Simulation summary

Mo(110), with half a layer of O in threefold hollows (2×1), inhibitor layer of aniline (bound by aniline → C6H6N* + ½ H2), 1.82 nm² cell by optB88-vdW//r2SCAN+rVV10 (remark: r2SCAN+rVV10 missed its lab check on layers' densities and losses) -> differential adsorption reaction energy per molecule, 0 → 0.6 molecules/nm² (negative = exothermic) -1.28 eV
monoclinic HfO2(-111) hydroxylated to 2.3 OH/nm² at terminal sites and 2.3 OH/nm² at bridging sites, inhibitor layer of butanethiol (bound by BuSH + OH* → C4H9S* + H2O), 1.31 nm² of surface per supercell by ωB97M-V//r2SCAN+rVV10 (remark: r2SCAN+rVV10 missed its lab check on layers' densities and losses) -> differential adsorption reaction energy per molecule, 0 → 0.8 molecules/nm² (negative = exothermic) -0.41 eV
TiN(100) (clean surface), inhibitor layer of (dimethylamino)dimethyl(octyl)silane (bound by SiMe2(nOct)(NMe2) → SiC12H28N* + ½ H2), 1.78 nm² of surface per supercell by RPBE//r2SCAN+rVV10 (remark: r2SCAN+rVV10 missed its lab check on layers' densities and losses; this layer may not form) -> differential adsorption reaction energy per molecule, 0 → 0.6 molecules/nm² (negative = exothermic) 1.83 eV
bare (111) face of rhodium, inhibitor layer of butanethiol (bound by BuSH → C4H9S* + ½ H2), 0.99 nm² of surface per supercell by optB88-vdW//r2SCAN+rVV10 (remark: r2SCAN+rVV10 missed its lab check on layers' densities and losses; its electronic state is in doubt) -> differential adsorption reaction energy per molecule, 0 → 1 molecules/nm² (negative = exothermic) -2.16 eV
bare (111) face of iridium, inhibitor layer of (dimethylamino)trimethylsilane (bound by SiMe3(NMe2) → SiC5H14N* + ½ H2), 1.59 nm² of surface per supercell by r2SCAN+rVV10 (remark: this method missed its lab check on layers' densities and losses) -> differential adsorption reaction energy per molecule, 0 → 0.6 molecules/nm² (negative = exothermic) -1.41 eV
bare cubic TaN(100), distorted, inhibitor layer of ethanol (bound by EtOH → C2H5O* + ½ H2), 1.54 nm² cell by RPBE//r2SCAN+rVV10 (remark: r2SCAN+rVV10 missed its lab check on layers' densities and losses; its electronic state is in doubt) -> differential adsorption reaction energy per molecule, 0 → 0.6 molecules/nm² (negative = exothermic) -1.01 eV